First-principles data

r²SCAN gives GeTe in R3m, No. 160 (polar rhombohedral structure, in uniaxial strain normal to (0001), lateral lattice held) a d(Ge–Te) of the most stretched bond at tensile strain ε = 0% of 3.297 angstrom, a d(Ge–Te) of the most stretched bond at tensile strain ε = 1.2% of 3.327 angstrom, a d(Ge–Te) of the most stretched bond at tensile strain ε = 3% of 3.374 angstrom, a d(Ge–Te) of the most stretched bond at tensile strain ε = 6% of 3.453 angstrom, a d(Ge–Te) of the most stretched bond at tensile strain ε = 9% of 3.533 angstrom and a d(Ge–Te) of the most stretched bond at tensile strain ε = 12% of 3.615 angstrom.